DFT results

Ag1 O5 Se2 in C2/c, #15, biaxially strained by -4.5% in the (001) plane, cell otherwise fixed; rev-vdW-DF2; calculated band gap: 0.00 eV
Ag1 Cu1 Si1 Te4 Zn1 in I-4, #82; PET-MAD-S 1.6 (machine-learned potential); shear modulus (Hill average): 19.71 GPa; Young's modulus (Hill average): 52.24 GPa; elastic constant C11: 64.85 GPa; elastic constant C12: 41.55 GPa; elastic constant C13: 42.19 GPa; elastic constant C33: 67.47 GPa
Hf1 S1 Se2 Ta1 Te1 in C2/m, #12, under biaxial strain of +1.6% in the (010) plane; HSE06+D3(BJ); calculated band gap: 0.00 eV
Ge1 P4 Sn1 Zn2 in C2, #5, ordered C2 structure; PBEsol; hole mass (harmonic mean over directions): 0.182 m_e; energy relative to the I-4 order: 3.153 meV/atom